DFT results

formula  space group  functional  result
PdPt8In2  Immm  DFT (r2SCAN)  electrons per atom (filled shells, Pd 4d) 9.2; band centre from the Fermi level (filled shells, Pd 4d) -2.91 eV; electrons per atom (filled shells, Pt 5d) 9.0; band centre from the Fermi level (filled shells, Pt 5d) -3.11 eV; electrons per atom (filled shells, In 5s) 1.1; band centre from the Fermi level (filled shells, In 5s) -6.52 eV
FeCr₂Ti₃P₆O₂₄  P1  r2SCAN+U  field gradient Vzz (Fe) -16.1 ×10²¹ V/m²; field gradient's asymmetry (Fe) 0.78
Co3Pt  Pmmm  DFT (r2SCAN)  mean interband ε2 from 800 to 2500 nm 52
PbBa₂As₂O₆  R3̄m  DFT (r2SCAN)  electron density of states mass 3.6 m_e; effective density of conduction states at 300 K 1.7e+20 per cm³; distance to the next conduction band 0.01 eV; hole mass 2.2 m_e; hole density of states mass 9.0 m_e; effective density of valence states at 300 K 6.8e+20 per cm³
TiLi₂NaBr₆  P1  hybrid DFT (HSE06)  theoretical least direct gap 2.57 eV
C₁₈H₂₀  P1̄  r2SCAN+rVV10  nearest neighbours (C–H) 1.08 Å; nearest neighbours (C–C) 1.39 Å
Pd₆Ca₂Te  C2/m  DFT (r2SCAN)  unscreened plasma energy of free electrons 3.35 eV; least unscreened plasma energy over polarisations 2.89 eV; lowest plasmon 10.19 eV; plasmonic quality −ε1/ε2 at 633 nm 0.11; sunlight absorbed by an opaque piece 43 %; daylight through a 10 nm film 33 %
Pd₂Ni₂Ti₂HfAs₄  Pm  DFT (r2SCAN)  mean Bader charge (Hf) 1.77 e; mean Bader charge (Ti) 1.45 e; mean Bader charge (Ni) -0.19 e; mean Bader charge (Pd) -0.49 e; mean Bader charge (As) -0.83 e
ScAm3O6  R-3  DFT (r2SCAN)  magnetisation 1.37 T
Ga₂Ca₃  Immm  DFT (r2SCAN)  plasma frequency 3.40 eV; rms Fermi velocity 5.29 ×10⁵ m/s; resistivity times mean free path 23.2 ×10⁻¹⁶ Ω m²; lowest plasma frequency 2.63 eV; highest plasma frequency 4.00 eV; resistivity times mean free path along best axis 18.1 ×10⁻¹⁶ Ω m²
Ba3Ag2PuO9  P-3m1  DFT (r2SCAN)  mean Bader basin volume (Ag) 12.9 Å³; mean Bader basin volume (Ba) 23.2 Å³; mean Bader basin volume (Pu) 12.6 Å³; mean Bader basin volume (O) 13.2 Å³
LaIn3Te4  R-3m  r2SCAN+rVV10  states at Fermi level with spin-orbit coupling 0.20 per eV per atom
half-Heusler PtTmSb  -  r2SCAN shifted to the HSE06 gap  direct absorption at 589 nm 25 per μm; efficiency of an ideal solar cell 0.5 μm thick by direct absorption 18.7 %
Ni₅Sr₆O₁₅  R32  r2SCAN+U  electron density of states mass 7.5 m_e; effective density of conduction states at 300 K 5.2e+20 per cm³; distance to the next conduction band of its spin 0.00 eV; distance to the conduction bottom of the other spin 0.01 eV; hole mass 21 m_e; hole density of states mass 15 m_e
RuNi₂Sr₆O₁₂  C2/m  r2SCAN+U  quadrupole coupling size (Ru) 53.6 MHz; highest NQR line (Ru) 16.1 MHz
Zn₃Sr₅  P4/mmm  DFT (r2SCAN)  permittivity at 633 nm (ε1) -9.1; permittivity at 633 nm (ε2) 7.8
C14Cl10  P-1  r2SCAN+rVV10  nearest neighbours (C–C) 1.38 Å; nearest neighbours (C–Cl) 1.71 Å
AuNbHf₂  P4/mmm  DFT (r2SCAN)  elastic constant (C11) 172 GPa; elastic constant (C12) 154 GPa; elastic constant (C13) 120 GPa; elastic constant (C33) 169 GPa; elastic constant (C44) 69.7 GPa; elastic constant (C66) 54.5 GPa
C₆H₇ClO₃  Pnma  r2SCAN+rVV10  electron effective mass 9.00 m_e
SrCuVO₅H  P2₁2₁2₁  DFT (r2SCAN)  shear modulus 39.3 GPa; Young's modulus 100 GPa; Poisson ratio 0.28; density 4.39 g/cm³; hydrostatic bulk modulus 70.6 GPa; universal anisotropy index 0.47
RuAcRa₂O₆  C2/m  DFT (r2SCAN)  theoretical band gap 1.2 eV
Al₃Rh₂NiZrHf₂  Amm2  DFT (r2SCAN)  formation energy -0.8 eV/atom
PdCe₂S₄  Fdd2  r2SCAN shifted to the HSE06 gap  theoretical onset above band gap 0.09 eV; onset of direct absorption at 10 per μm 0.53 eV; direct absorption at 589 nm 35 per μm; efficiency of an ideal solar cell 0.5 μm thick by direct absorption 5.6 %
TiCrLi₂Se₄  P2/m  DFT (r2SCAN)  volume 19 Å³/atom